Calculated properties

- Ru [No. 194], Ru-site Os at an ⟨a⟩ edge dislocation of the prismatic slip system, Burgers vector 1/3⟨11-20⟩, line along [0001], glide plane (1-100), one defect per 8.5 Å of line: DFT (PBEsol) dNN(Os) at the dislocation core 2.66 angstrom, Löwdin atomic charge of Os at the dislocation core 0.23 e, core-centre distance of the minimum-energy site 5.8 angstrom, percentage excess in Voronoi volume at its preferred site in the pristine core 7.0 %
- Mo [Im-3m], Os on Mo's site at the 1/2⟨111⟩ edge dislocation, Burgers vector 1/2⟨111⟩, line along ⟨112⟩, glide plane (110), one defect per 7.7 Å of line: DFT (PBEsol) dNN(Os) in the bulk 2.72 angstrom, Löwdin charge of Os in the bulk 0.20 e